formula & space group & case & functional & E$_{vac}$ − E$_{CBM}$ [eV] \\
\hline
YWN3 & Cmcm & (001) surface, 6.0 Å film & r2SCAN & 4.05 \\
Na$_{2}$ZrCl$_{6}$ (sodium hexachlorozirconate(IV)) & R$\bar{3}$ & ultrathin sheet, 3 layers & rVV10 & 4.52 \\